DFT results

Within HSE06, NiAs2O4 in P42/mbc is found to have a HSE06 mean altermagnetic band splitting of 0.025 eV.
Cu2PtO4 in C2/m was studied in a test of r²SCAN+U's magnetic order (no splitting calculated) (remark: not an altermagnet, but too close in energy to one to be ranked), where its HSE06 mean altermagnetic band splitting equals 0.000 eV.
tetragonal ZnMnF4 (zinc manganese fluoride) in I4_1md was studied in a study of an altermagnet's splitting in HSE06 (with r²SCAN+U's k-mesh correction) (remark: from a coarse k-mesh), where its HSE06 mean altermagnetic band splitting equals 0.064 eV.
tetragonal VTe (vanadium telluride) in P4/nmm was studied in a test of r²SCAN+rVV10's magnetic order (no splitting calculated) (remark: not an altermagnet), where its HSE06 mean altermagnetic band splitting equals 0.000 eV.
tetragonal Cu2CrO5 (copper chromium oxide) in I4_1/a was studied in HSE06, where its HSE06 mean altermagnetic band splitting equals 0.103 eV.
monoclinic Ca2MnRuO6 (calcium manganese ruthenium oxide) in P2_1/c was studied in a test of r²SCAN's magnetic order (no splitting calculated) (remark: not an altermagnet), where its HSE06 mean altermagnetic band splitting equals 0.000 eV.
orthorhombic CrI2 was studied in a test of r²SCAN+rVV10's magnetic order (no splitting calculated), where its HSE06 mean altermagnetic band splitting equals 0.000 eV.
Within HSE06, orthorhombic FeInO3 (iron indium oxide) in Pnma is found to have a HSE06 mean altermagnetic band splitting of 0.030 eV.